First-principles data

L10 FeNi (P4/mmm), Re dopant on a Ni site, 12.5% Re / r2SCAN (remark: doubtful) / cell parameter a 2.517 Å / c lattice constant 3.582 Å / mean dopant–neighbour distance over the 12 closest atoms 2.550 Å / per-atom volume change ΔV/V0 1.660 %